[HSE06 hybrid DFT] beta-Ga₂O₃ [C2/m, No. 12], pair made of substitutional calcium on the gallium site and substitutional chlorine on the oxygen site, charge +1, spin 1/2, on the O site with 3 Ga at a mean 1.91 Å and the Ga site with 6 O at a mean 2.00 Å, about C1 symmetry, nucleus: Ga with 6 O at 1.92 to 2.07 Å, 2.07 Å from the atom with the most spin (remark: the isotropic part lacks core polarization): isotropic ⁶⁹Ga hyperfine coupling a = -46.2 MHz, axial ⁶⁹Ga hyperfine coupling b (A∥ = a + 2b) = -0.60 MHz
[DD-PBE0 on HSE06 geometries] hexagonal GaN, pair made of substitutional calcium on the gallium site and substitutional iron on the gallium site, charge 0, spin 2, about Cs symmetry, nucleus: Ga with 4 N at 1.94 to 1.97 Å, 3.16 Å from the atom with the most spin, mean of 2 alike (remark: the isotropic part lacks core polarization): isotropic ⁶⁹Ga hyperfine coupling a = 10.3 MHz, axial ⁶⁹Ga hyperfine coupling b (A∥ = a + 2b) = 1.22 MHz
[DD-PBE0 on HSE06 geometries] zinc-blende GaAs [F-43m], interstitial Fe, charge +2, spin 2, about C3v symmetry, nucleus: Ga with 4 As at 2.43 to 2.55 Å, 5.02 Å from the atom with the most spin, mean of 3 alike (remark: the isotropic part lacks core polarization): isotropic ⁶⁹Ga hyperfine coupling a = 0.69 MHz, axial ⁶⁹Ga hyperfine coupling b (A∥ = a + 2b) = 2.00 MHz
[PBEsol on HSE06 geometries] zinc-blende GaP [F4̄3m, No. 216], pair made of substitutional magnesium on the gallium site and an interstitial hydrogen atom, charge -1, spin 1/2, about Cs symmetry, nucleus: Ga with 4 P at 2.34 to 2.37 Å and 1 H at 2.61 Å, 3.88 Å from the atom with the most spin, mean of 2 alike (remark: this charge is never the stable one; the isotropic part lacks core polarization): isotropic ⁶⁹Ga hyperfine coupling a = 138 MHz, axial ⁶⁹Ga hyperfine coupling b (A∥ = a + 2b) = 1.16 MHz